First-principles data

Compound	Space group	System	Theory	Remark	Density of states N(E) averaged over approximately EF ± 0.2 eV [states/eV per atom]
rock-salt ZrN	Fm-3m	(001) surface, 6.9 Å film	vdW-DF	-	0.316
SnBi	-	(001) film, about 10 Å thick	DFT-LDA	-	0.540
tetragonal CaFe2P2(101) surface	No. 139	10.7 Å slab	DFT (r2SCAN)	doubtful	0.767
tetragonal Nb5CN4(001) surface	No. 87	4.4 Å slab	DFT (PBE)	-	0.469